Simulation summary

compound  space group  system  method  remark  result
rhombohedral LaGaO3  R-3c  (11-20) surface, 5.6 Å film  RPBE  doubtful: it includes the strain energy of another functional's geometry  surface energy per unit area 0.78 J m-2
ordered Mg0.6Zn0.4O  C2/m  -  GGA-PBE  -  formation enthalpy -2.13 eV/atom